Calculated properties

Crystal & Symmetry & System & Functional & Calculated band gap [eV] \\
\hline
ordered Mg$_{0.75}$Zn$_{0.25}$O & Cmmm & +1% biaxial strain in the (001) plane & GW (G₀W₀@HSE06) & 6.3 \\
Mg$_2$Cd$_3$ZnO$_6$ & C2 & - & DFT (PBEsol) & 1.0 \\
ZnCd2Al3Bi3Te3 & Cm & - & hybrid DFT (HSE06) & 0.7 \\
Ca$_3$Mn$_2$O$_5$ & Immm & - & WC & 0.0 \\